| compound | space group | theory | volumetric mass density [g/cc] | average nearest-neighbor distance [Å] | a-axis lattice constant [Å] | length of lattice vector c [Å] | ⟨d⟩ from the Zr site to its 6 NNs [Å] |
|---|---|---|---|---|---|---|---|
| Zr₃VS₃Se₅ | P3m1 | rev-vdW-DF2 | 4.966 | 2.614 | 3.564 | 24.79 | 2.667 |